Computed values

* Mo₂Te₃S (Cm, no. 8): HSE06@PBE computed E_g 1.02 eV
* ZrHfSe₄ (C2/m, no. 12), nanosheet, 2-layer-thick film: PBE0@PBE (remark: doubtful: the step to a band edge, which was taken from another method's bands, may not hold here) computed E_g 1.73 eV
* AuAg₃Na₄Te₂Se₂ (Fmm2, no. 42): DFT-PBE computed E_g 0.00 eV
* Zr₃HfO₈ (P4̄m2, no. 115): DFT-PBE computed E_g 4.11 eV
* Tl6TaNbSe8 (P-43m): HSEsol computed E_g 2.83 eV
* MoReP₂As₂ (P1, no. 1): SCAN computed E_g 0.00 eV
* Sn₃MgO₄ (Amm2, no. 38): LAK computed E_g 1.20 eV
* Sc₂YN₃(110) surface (I4/mmm, no. 139), 4.6-Å-thick slab: DFT-PBEsol computed E_g 0.28 eV
* YBr3 (C2/m), sheet, 3 layers: r2SCAN+rVV10 computed E_g 4.23 eV
* PdK₂Cl₆(111) surface (Fm3̄m, no. 225), 17.2-Å-thick slab: HSE06@PBE computed E_g 2.46 eV
* beta-HfNI, nanosheet, 1-layer-thick film: DFT (LDA) computed E_g 0.86 eV
* WTi₃Te₆S₂, nanosheet: revPBE computed E_g 0.00 eV
* Al₂Ga₃P₄As (Imm2, no. 44): HSE06@PBE computed E_g 2.11 eV
* ZnMgSe₂(101̄0) surface (P6₃mc, no. 186), 10.8-Å-thick slab: HSE06@PBE computed E_g 2.66 eV
* YF₃ (Pnma, no. 62): PBE0@PBE computed E_g 10.88 eV
* marcasite-type RuTe2 (Pnnm): HSE06@PBE computed E_g 1.00 eV [expt.: RuTe2 (phase not stated): band gap 0.25 eV (thermal gap)]